DFT results

| Formula | Case | Functional | Remark | Orders of magnitude by which uptake on W(110) is faster than on Si3N4 at 250 °C | Orders of magnitude by which uptake on W(110) is faster than on Si3N4 at 400 °C | Orders of magnitude by which uptake on W(110) is faster than on Si3N4 at 550 °C |
|---|---|---|---|---|---|---|
| uncovered W(110) vs. NH2/NH-terminated amorphous Si3N4 (4.3 and 4.3 per nm² respectively) | initial uptake of MoOF4 after the inhibitor aniline (100 Pa; a layer with a one-molecule gap in each cell wherever it stays), precursor partial pressure 10 Pa | transition-state theory on rev-vdW-DF2//r²SCAN+rVV10 (no better than guessing on published processes) | this method missed its lab check on sticking probabilities; first steps on ideal surfaces, not a film's selectivity; one patch of a glass that a learned potential made; the slab has a lower form; this approach missed its lab check on selectivity; uptake on W(110) may be too high | 0.0 | 0.1 | 0.2 |